formula & space group & case & functional & Mn site moment, m(Mn) [μB] \\
\hline
Cu & Fm-3m & Mn solute atom at the (111) surface, stepped (557) surface, no reconstruction, 12.4 Å wide terraces, close-packed A steps decorated with one Mn adatom every 7.6 Å & PBEsol & 4.1 \\